DFT results

## Pb2HfSnSe6 [P4/mmm], at 2.5 GPa
GGA-PBEsol results
unit-cell edge length a: 7.225 Å
c-axis length: 5.084 Å
density ρ: 7.417 g/cm3
mean distance to the closest neighbouring atom: 2.749 Å
avg. NN distance at the Pb site (12 neighbors): 3.607 Å

## tetragonal Be3MgO4 [I-42m], -1.5% biaxial strain in the (100) plane
MACE-MPA-0 (machine-learned potential) results
V/N: 8.1 Å³ per atom